Computed values

IrGaS (Pmn21) by r²SCAN -> lattice constant a 2.924 Å, lattice constant b 5.437 Å, lattice constant c 6.149 Å
Ga6Se5S (P3m1), Hg substitutional on Ga (site 4 of 6), 1/24 substitution by r²SCAN+D3(BJ) -> lattice constant a 3.749 Å, lattice constant c 23.67 Å, mean distance from the doped site to its 4 nearest neighbours 2.554 Å, change in volume per atom -0.022 %
Sc4TeSe (P21/m), Bi substituting for Sc (11-fold site), 1 in 16 by PBEsol -> lattice constant a 6.088 Å, lattice constant b 5.859 Å, lattice constant c 7.711 Å, mean distance from the doped site to its 11 nearest neighbours 3.188 Å, change in volume per atom 3.235 %
Pd9CuZn2 (P4/mmm) by r²SCAN -> lattice constant a 3.871 Å, lattice constant c 11.52 Å
gamma-InSe, Ta substitutional on Se (site 2 of 2), 1/14 substitution by r²SCAN+D3(BJ) -> lattice constant a 4.064 Å, lattice constant c 24.28 Å, mean distance from the doped site to its 3 nearest neighbours 2.600 Å, change in volume per atom -2.365 %
FeGa (R-3m), Li substituting for Fe (site 1 of 3), 1 in 13 by PBEsol -> lattice constant a 12.25 Å, lattice constant c 7.561 Å, mean distance from the doped site to its 12 nearest neighbours 2.482 Å, change in volume per atom 0.012 %
ordered Sn0.3Ge0.1Si0.6 (Cm) by r²SCAN -> lattice constant a 7.106 Å, lattice constant b 4.105 Å, lattice constant c 16.98 Å
AcZnPO (P4/nmm) by HSE06 -> lattice constant a 4.119 Å, lattice constant c 9.185 Å, density 7.234 g/cm³, mean distance to the nearest neighbour 2.473 Å, shortest distance between two atoms 2.441 Å
Mo3S3I (R-3) by r²SCAN -> lattice constant a 9.744 Å, lattice constant c 10.53 Å [measured: a = 9.64, c = 10.44 Å]
FePd3 (P63/mmc), Co substitutional on Fe, 1/6 substitution by PBEsol -> lattice constant a 5.428 Å, lattice constant c 4.380 Å, mean distance from the doped site to its 12 nearest neighbours 2.694 Å, change in volume per atom -0.263 %
ordered TaAs1.5P0.5 (C2/m), Pb substitutional on As (8-fold site), 1/18 substitution by r²SCAN -> lattice constant a 9.345 Å, lattice constant b 3.406 Å, lattice constant c 13.44 Å, mean distance from the doped site to its 8 nearest neighbours 2.951 Å, change in volume per atom 1.291 %
Zr2Ta3Ge4 (P21/c) by r²SCAN -> lattice constant a 6.977 Å, lattice constant b 6.968 Å, lattice constant c 6.850 Å, density 10.78 g/cm³, mean distance to the nearest neighbour 2.631 Å, β of the conventional cell 109.9 °
WB2 (R-3m) by r²SCAN -> lattice constant a 3.008 Å, lattice constant c 20.96 Å
V5W11 (P4/mmm) by r²SCAN -> lattice constant a 6.215 Å, lattice constant c 6.223 Å
CsH6AsC2Se2 (C2/c), Si substituting for As, 1 in 4 by HSE06 -> lattice constant a 10.09 Å, lattice constant b 10.35 Å, lattice constant c 9.879 Å, mean distance from the doped site to its 2 nearest neighbours 1.866 Å, change in volume per atom 0.728 %
LiAg3Ru2O6 (C2/m), Al substitutional on Ru, 1/6 substitution by r²SCAN -> lattice constant a 5.170 Å, lattice constant b 8.947 Å, lattice constant c 6.511 Å, mean distance from the doped site to its 6 nearest neighbours 1.914 Å, change in volume per atom -1.177 %